Simulation summary

β-Si3N4(0001) with 6.0 OH and 6.0 NH per nm², carrying the product of Ru(dmbd)(CO)3 → Ru(dmbd)(CO)2* + CO, reaction Ru(dmbd)(CO)2* + H2 → Ru(dmbd)(CO)(H2)* + CO, 1.50 nm² cell; optB88-vdW//r2SCAN+rVV10 (remark: not checked against measurements; the reference surface relaxed to a lower form; the slab has a lower form); transition-state energy (relative to the separated reactants) 1.59 eV; largest barrier from a minimum on the path itself 1.64 eV; reaction energy (from the separated reactants to the adsorbed products) 1.38 eV; reaction energy (from the separated reactants to the separated products) 1.47 eV; desorption energy of the gaseous product 0.09 eV